With r2SCAN, we obtain for BaAlSi₅O₂N₇ (space group P1, no. 1) a mean Bader basin volume (Ba) of 26.8 Å³, a mean Bader basin volume (Al) of 3.6 Å³, a mean Bader basin volume (Si) of 3.1 Å³, a mean Bader basin volume (O) of 15.8 Å³ and a mean Bader basin volume (N) of 16.9 Å³.